Calculated properties

cubic NiAl(110) deposited on TiO<sub>2</sub>(100) (P4<sub>2</sub>/mnm) by r²SCAN+rVV10 (remark: this method failed a lab check: work of separation) => work of separation (WoS) 0.917 J/m^2
hexagonal Co(0001) deposited on delafossite PtCoO<sub>2</sub>(0001) by r²SCAN+rVV10 => work of separation (WoS) 5.75 J/m^2, shortest interfacial contact distance 2.39 Å, V<sub>CPD</sub> -0.0839 eV